Compound & Symmetry & Theory & Remark & Result \\
\hline
tetragonal PdCoGaAl & #99 & SevenNet-l3i5 (machine-learned potential) & without LO-TO splitting & top zone-centre optical mode 304 cm⁻¹ \\
tetragonal SnV$_2$CGe$_2$ & #119 & PET-OMAD-S (machine-learned potential) & doubtful: it relaxed to a cell whose proportions differ from the given one's by over 8% & lowest zone-centre optic mode frequency (negative when imaginary) -91.32 cm⁻¹ \\
monoclinic InGa$_5$Al$_2$P$_8$ & #8 & PET-OMat-S+D3(BJ) (machine-learned potential) & - & polycrystalline shear modulus in the Voigt-Reuss-Hill approximation 44.93 GPa; Young's modulus (Voigt–Reuss–Hill average) 113.6 GPa; polycrystalline Poisson's ratio ν (Hill average) 0.265; Vickers hardness H$_V$ from an empirical formula 6.784 GPa; polycrystalline longitudinal sound velocity 6.070 km/s; S-wave velocity of the polycrystalline material 3.434 km/s \\
TiCrN2 & R-3m & PET-OMat-S (machine-learned potential) & - & volume per atom 9 Å3/atom \\